Calculated properties

P42/nmc tetragonal Hf$_{0.5}$Zr$_{0.5}$O$_{2}$, Sr on 3.12% of cation sites, compensating O vacancies on 1.56% of O sites, Zr$_{16}$Hf$_{15}$SrO$_{63}$ SQS supercell, one configuration, matched to the polar phase's (111) plane at +3% biaxial strain, own lowest-energy orientation by r²SCAN+rVV10 (remark: the tetragonal cell is distorted, and is tetragonal only on average) -> mean Born charge of strontium 2.59 e, mean Born charge of hafnium 5.15 e, mean Born charge of zirconium 5.28 e, mean Born charge of oxygen -2.61 e
gaseous Mo(NH2)⁻, quintet, anion of: amidomolybdenum by ωB97X-D3(BJ) -> zero-point energy E$_{ZP}$ 0.628 eV
SiH$_{3}$(NiPr$_{2}$) on hydroxylated m-HfO$_{2}$($\bar{1}$11) (2.3 terminal OH, 2.3 bridging OH, 2.3 H$_{2}$O per nm²), associative (non-dissociative) adsorption at 0.76 nm⁻² by HSE06-D3//r²SCAN+rVV10 (remark: not checked against measurements) -> adsorption energy E$_{ads}$ (negative = exothermic) -0.90 eV
In4AsP3 in P-43m, interstitial N, an ordered alloy by DFT-HSE06 (remark: a lower state may be missing; this method missed its lab check) -> most positive stable charge state 1 e, lowest thermodynamically stable charge state 0.00 e